DFT results

MnCo<sub>5</sub>Tl<sub>6</sub> (Cmmm), (001)-plane biaxial strain: +2% | hybrid DFT (HSE06) | volume: 20.5 Å³/atom
NaScAg<sub>2</sub>Cl<sub>6</sub> (R3), under an applied pressure of 1.5 GPa | DFT (r2SCAN) (remark: doubtful) | average electron effective mass: 2.95 m_0
SrS<sub>3</sub> (Aea2) | DFT (r2SCAN) | reciprocal of the direction-averaged inverse hole effective mass: 0.749 m_0
SbBSe (R-3m), +1.5% biaxial strain in the (0001) plane | rVV10 | electronic density of states near the Fermi level (within about 0.2 eV): 0.149 states/eV per atom | E(ε) − E(0): 4.295 meV/atom | avg. in-plane stress (+ = tension): 2.217 GPa
MgHgSn<sub>2</sub>As<sub>4</sub> (I-4) | MACE-MPA-0 (machine-learned potential) | compression modulus: 47 GPa
C4H10Br2CuN10 (P-1), at 8 GPa | r2SCAN+D3(BJ) | reciprocal of the direction-averaged inverse hole effective mass: 2.664 m_0 | maximum atom-resolved spin moment: 0.592 Bohr magnetons
AgC6F5 (Cmcm) | DD-r2SCANH | theoretical energy band gap: 5.71 eV
CaAg<sub>2</sub>Si<sub>2</sub> (I4/mmm), (100)-plane biaxial strain: -1.2% | r2SCAN+rVV10 | electronic density of states near the Fermi level (within about 0.2 eV): 0.261 states/eV per atom | E(ε) − E(0): 3.137 meV/atom | avg. in-plane stress (+ = tension): -2.303 GPa
Al<sub>7</sub>P<sub>6</sub>Sb (Cm), -0.75% uniaxial strain parallel to [010] | DFT (r2SCAN) | volume: 21.5 Å³/atom
C4H12F4O2S2Sn2 (P-1) | r2SCAN+D3(BJ) | theoretical min. direct gap: 4.636 eV
TaNb2MoCo8 (P3m1) | DFT (PBEsol) | elastic tensor component C<sub>13</sub>: 173.2 GPa | elastic tensor component C<sub>33</sub>: 459.4 GPa | elastic tensor component C<sub>44</sub>: 82.09 GPa | maximum atom-resolved spin moment: 0.449 Bohr magnetons | ν<sub>H</sub>: 0.311 | isotropic aggregate V<sub>P</sub>: 6.149 km/s
LaIrCoO<sub>6</sub> (P312) | MACE-MPA-0 (machine-learned potential) | volume: 13.1 Å³/atom
vacancy-ordered double perovskite Rb<sub>2</sub>TeBr<sub>6</sub> | r2SCAN0 | theoretical min. direct gap: 3.739 eV
Ni2PdAgIn2 (#38) | DFT (PBEsol) | electronic density of states near the Fermi level (within about 0.2 eV): 0.511 states/eV per atom
PbSnTeSe (Pmm2), -1% uniaxial strain along [100] | MS-B86bl | E(ε) − E(0): 0.561 meV/atom | applied uniaxial stress (σ > 0 for tension): -0.514 GPa
Zr2PtS6 (P-31m), +1% biaxial strain in the (0001) plane | PET-MAD-S 1.6+D3(BJ) (machine-learned potential) | volume: 22.1 Å³/atom
MgFePd<sub>6</sub> (P4/mmm), (001)-plane biaxial strain: -1% | PBEsol+DMFT | largest lasting magnetic moment of any d shell in the paramagnetic regime: 2.922 Bohr magnetons | largest instantaneous d-shell magnetic moment: 3.043 Bohr magnetons
Al3S4 (Cmmm) | PET-MAD-S 1.6 (machine-learned potential) | volume: 17.4 Å³/atom
C<sub>6</sub>N<sub>6</sub>S<sub>3</sub> (P2<sub>1</sub>) | vdW-DF-cx | theoretical energy band gap: 1.18 eV
Pd<sub>2</sub>NiSn<sub>4</sub> (R-3m), under uniaxial strain of +4.5% in the [1-100] direction, other dimensions fixed | DFT (PBEsol) | electronic density of states near the Fermi level (within about 0.2 eV): 0.398 states/eV per atom | E(ε) − E(0): 17.40 meV/atom | applied uniaxial stress (σ > 0 for tension): 5.887 GPa
CoAg<sub>2</sub> (I4/mmm) | MACE-MPA-0 (machine-learned potential) | compression modulus: 107 GPa
Cu<sub>2</sub>SnTe<sub>3</sub> (Imm2), (010)-plane biaxial strain: +1% | DFT (r2SCAN) | d<sub>max</sub> from Cu to its first coordination shell: 2.596 Å | (010) out-of-plane strain: -0.694 %
In<sub>7</sub>NAs<sub>6</sub> (R3m) | PET-OMat-S (machine-learned potential) | volume: 27.6 Å³/atom
TaMoReSe<sub>6</sub> (Cm) | HLE17 | theoretical energy band gap: 0.54 eV
Mg<sub>2</sub>CoZn<sub>3</sub> (R-3m) | SCAN+rVV10 | electronic density of states near the Fermi level (within about 0.2 eV): 0.487 states/eV per atom
TiMoIr2Co4 (Cmmm) | DFT (PBEsol) | volume: 12.1 Å³/atom
Ti2InAl (P4/mmm), +0.8% biaxial strain in the (100) plane | MACE-MPA-0 (machine-learned potential) | volume: 17.7 Å³/atom
SrAl<sub>2</sub>PtO<sub>6</sub> (R-3) | DFT (PBEsol) | formation energy: -2.40 eV atom⁻¹
SrPbTe<sub>2</sub> (P4/mmm) | optB88-vdW | volume: 36.4 Å³/atom
Fe<sub>3</sub>Pt<sub>2</sub>Pd<sub>5</sub> (P4/mmm) | WC | electronic density of states near the Fermi level (within about 0.2 eV): 0.881 states/eV per atom | electron spin polarization in an energy window around E<sub>F</sub>: -30.95 % | maximum atom-resolved spin moment: 3.039 Bohr magnetons
In<sub>2</sub>GaAlSb<sub>4</sub> (P3m1) | PBEsol+D3(BJ) (remark: doubtful: it includes the strain energy of another functional's geometry) | formation energy: 0.01 eV atom⁻¹
SrCa7Ni4 (P1), +4.5% biaxial strain in the (100) plane | hybrid DFT (HSE06) | theoretical energy band gap: 0.00 eV